According to r²SCAN, AlPSZn [No. 160] (at 300 K) has a median free path of the heat carriers of 160 nm, a median speed of heat-carrying phonons of 3.3 km s⁻¹ and a median τ$_{ph}$ (heat carriers) of 45 ps. According to r²SCAN+rVV10, CdPSbSn [No. 24] (at 300 K) has a median free path of the heat carriers of 210 nm, a median speed of heat-carrying phonons of 1.9 km s⁻¹ and a median τ$_{ph}$ (heat carriers) of 100 ps. At the r²SCAN+rVV10 level, chalcopyrite-type zinc tin antimonide (at 600 K) shows a median free path of the heat carriers of 74 nm, a median speed of heat-carrying phonons of 2.0 km s⁻¹ and a median τ$_{ph}$ (heat carriers) of 34 ps. According to r²SCAN+rVV10, ordered WSe$_{0.5}$S$_{1.5}$ [No. 6] (at 600 K) has a median free path of the heat carriers of 100 nm, a median speed of heat-carrying phonons of 3.0 km s⁻¹ and a median τ$_{ph}$ (heat carriers) of 26 ps. At the r²SCAN level, CuKO [No. 139] (at 300 K) shows a median free path of the heat carriers of 18 nm, a median speed of heat-carrying phonons of 1.8 km s⁻¹ and a median τ$_{ph}$ (heat carriers) of 8.0 ps. At the r²SCAN+rVV10 level, beta-magnesium chloride [No. 164] (at 600 K) shows a median free path of the heat carriers of 7.1 nm, a median speed of heat-carrying phonons of 3.2 km s⁻¹ and a median τ$_{ph}$ (heat carriers) of 2.0 ps. According to r²SCAN, GeSiTi [No. 15] (at 600 K) has a median free path of the heat carriers of 15 nm, a median speed of heat-carrying phonons of 3.4 km s⁻¹ and a median τ$_{ph}$ (heat carriers) of 4.0 ps. At the r²SCAN level, xenotime YPO4 [I41/amd] (at 300 K) shows a median free path of the heat carriers of 46 nm, a median speed of heat-carrying phonons of 4.0 km s⁻¹ and a median τ$_{ph}$ (heat carriers) of 11 ps.